DFT results

NaAlSnTeSe3 (P1, #1) by PET-OMat-S (machine-learned potential) => enthalpy of formation -0.67 eV per atom